DFT results

MgK6O4 [No. 186] / r²SCAN+rVV10 / net spin moment 0.0 Bohr magnetons per atom
Ga3Fe5 [No. 65] / revTPSS / net spin moment 1.3 Bohr magnetons per atom
Na2HgSnS4 [I-4] / HSEsol / net spin moment 0.0 Bohr magnetons per atom
Sr7Na [No. 225] / r2SCAN / net spin moment 0.2 Bohr magnetons per atom
BaNd2O4 [Pnma] / r2SCAN (remark: 4f moments left out) / net spin moment 0.0 Bohr magnetons per atom
BaGeSi3O9 [No. 188] / r2SCAN / net spin moment 0.0 Bohr magnetons per atom
NbTe3 [No. 63] / r²SCAN+rVV10 / net spin moment 0.0 Bohr magnetons per atom
Nb2Ca3O8 [No. 88] / r2SCAN / net spin moment 0.0 Bohr magnetons per atom
CdSbP [C2] / r²SCAN+rVV10 / net spin moment 0.0 Bohr magnetons per atom
ZrCo2Si2 [I4/mmm] / r2SCAN / net spin moment 0.0 Bohr magnetons per atom
Pd4Au [Immm] / r2SCAN (remark: the magnetic order is undecided) / net spin moment 0.3 Bohr magnetons per atom
Y5SbSe4 [No. 71] / r²SCAN+rVV10 / net spin moment 0.0 Bohr magnetons per atom